| Formula | Space group | experimental value | Theory | Centre wavenumber of the strongest Raman band [cm⁻¹] | Percentage share of the strongest Raman line in the spectrum's area | Raman efficiency dS/dΩ of the most intense line [×10⁻⁹ per cm per sr] | sum of the scattering efficiencies of all Raman lines [×10⁻⁹ per cm per sr] | Average high-frequency dielectric constant ε∞ |
|---|---|---|---|---|---|---|---|---|
| orthorhombic potassium dihydrogen phosphate (KH2PO4) | Fdd2, #43 | KH2PO4 (I-42d): electronic permittivity = 2.28 (single crystal, at 500 nm, in the basal plane, square of index near 500 nm, not long-wavelength limit) | DFT-r2SCAN | 2460 | 25 | 46 | 180 | 2.24 |